Calculated properties

| formula | space group | system | method | surface formation energy [J m⁻²] |
|---|---|---|---|---|
| RhIrO4 | Cmmm | (100) surface, 6.4 Å film | SevenNet-0 (machine-learned potential) | 1.00 |